Calculated properties

The reaction O-H* + SiH3(NiPr2) → O-SiH3* + HNiPr2 (first ligand exchange) on hydroxyl-covered (0001) face of hexagonal La<sub>2</sub>O<sub>3</sub> with an areal density of 10.0 OH nm⁻² (1.20 nm² cell) was studied in transition-state theory on r2SCAN+rVV10 (remark: this method missed its lab check on barriers; a higher saddle may lie on the way), where its log k (base 10, s⁻¹) referenced to the adsorbed state, T = 100 °C equals 11.2, its log k (base 10, s⁻¹) referenced to the adsorbed state, T = 200 °C equals 11.5, its log k (base 10, s⁻¹) referenced to the adsorbed state, T = 300 °C equals 11.8 and its log k (base 10, s⁻¹) referenced to the adsorbed state, T = 400 °C equals 11.9.